| formula | symmetry | theory | cell volume per atom [Å³/atom] |
|---|---|---|---|
| HgHO | C2/m | r2SCAN+D3(BJ) | 16 |